reaction HMe-amd* → Me-amd* + H* on Si-terminated NiSi2(111), HMe-amd: N,N'-dimethylacetamidine, Me-amd: N,N'-dimethylacetamidinate | rev-vdW-DF2 | N–H distance in the transition state, breaking bond: 1.53 Å | imaginary frequency of the transition state (magnitude, rigid slab): 966 1/cm | total net Bader charge of the adsorbed species in the TS geometry: -0.81 e | ΔZPE‡ (forward): -0.20 eV
CHNH2* dissociation to CHNH* and H* on the Mo/N termination of β-Mo2N(001) | rev-vdW-DF2 | N–H distance in the transition state, breaking bond: 1.39 Å | imaginary frequency of the transition state (magnitude, rigid slab): 1190 1/cm | total net Bader charge of the adsorbed species in the TS geometry: -0.86 e | ΔZPE‡ (forward): -0.17 eV